hexagonal Fe₆Ga₂B (No. 189) by r2SCAN → shear modulus 79 GPa, Young's modulus 204 GPa